crystal	symmetry	functional	result
NbSn	Cmcm, #63	r2SCAN meta-GGA	states at Fermi level with spin-orbit coupling 0.47 per eV per atom
Zr$_3$Pd$_4$P$_4$	Immm, #71	r2SCAN meta-GGA	nearest neighbours (Pd–P) 2.36 Å; nearest neighbours (Zr–P) 2.69 Å
Y$_3$Al$_2$Si$_2$	Immm, #71	r2SCAN meta-GGA	log moment slope with log volume -2.50; hydrostatic bulk modulus 80.9 GPa
maricite-type AgMnVO$_4$	-	r2SCAN+U	mean Bader charge (Ag) 0.69 e; mean Bader charge (Mn) 1.62 e; mean Bader charge (V) 2.25 e; mean Bader charge (O) -1.14 e